First-principles data

r²SCAN predicts that C1 Nb8 (P-1, no. 2) has a density of 8.31 g/cm³, an energy above competing phases of 23 meV/atom, a cohesive energy of 6.74 eV/atom and a states at Fermi level of 0.99 per eV per atom.
r²SCAN+rVV10 predicts that As2 Mn5 Pt1 (P21/m, no. 11) has a density of 8.33 g/cm³, an energy above competing phases of 125 meV/atom, a cohesive energy of 4.04 eV/atom and a states at Fermi level of 0.44 per eV per atom.
r²SCAN predicts that B2 Ti3 Y2 (P2/c, no. 13) has a density of 4.38 g/cm³, an energy above competing phases of 120 meV/atom, a cohesive energy of 5.34 eV/atom and a states at Fermi level of 0.70 per eV per atom.
r²SCAN+rVV10 predicts that krypton(II) fluoride (P21/c, no. 14) has a density of 3.88 g/cm³ and a cohesive energy of 0.74 eV/atom. Experimentally, KrF2 (solid) has a density of 3.24 g/cm³.